compound	symmetry	system	functional	result	experiment
rhombohedral Hg<sub>4</sub>Sc<sub>3</sub>C	R-3m	-	r2SCAN	magnetic moment per atom 0.00 μB per atom	-
tetragonal PtO<sub>2</sub>	I4/m	-	HSE06+D3	magnetic moment per atom 0.00 μB per atom	-
half-Heusler HfNiSn	F-43m	-	HSE06	theoretical E<sub>g</sub> (direct) 1.50 eV	-
monoclinic NiS<sub>2</sub>	P2<sub>1</sub>/c	spin polarisation off	r2SCAN+rVV10	mass density 4.13 g cm⁻³; E<sub>coh</sub> 4.04 eV/atom; total density of states (TDOS) at E<sub>F</sub> 0.046 per eV per atom	NiS2 (vaesite, Pa-3): density 4.47 g/cm³ (from X-ray cell)
Be3Fe2Zr3O12	Ia-3d	-	r2SCAN+U	mass density 5.23 g cm⁻³; energy above the convex hull of competing phases 79 meV per atom	-
CaSn2Se3	P-3m1	-	r2SCAN+rVV10	formation energy -1.03 eV/atom	-
monoclinic ThGeF<sub>8</sub>	Cm	-	r2SCAN+rVV10	mass density 5.09 g cm⁻³; E<sub>coh</sub> 5.25 eV/atom	-
tetragonal CdTl<sub>2</sub>GeSe<sub>4</sub>	I-42m	-	r2SCAN+rVV10	mass density 7.01 g cm⁻³; energy above the convex hull of competing phases -21 meV per atom; E<sub>coh</sub> 3.14 eV/atom	density 6.995 g/cm³ (tetragonal, calculated from X-ray lattice parameters)
Mg3SbBr3	Pm-3m	-	r2SCAN+rVV10	formation energy -1.18 eV/atom	-
monoclinic AuAgCs<sub>2</sub>O<sub>2</sub>	C2/m	-	r2SCAN	magnetic moment per atom 0.00 μB per atom	-
RbAg(CN)3	C222	-	r2SCAN	magnetic moment per atom 0.00 μB per atom	-
tetragonal CuPtRhFe	P4mm	-	r2SCAN	bulk modulus K 217 GPa	-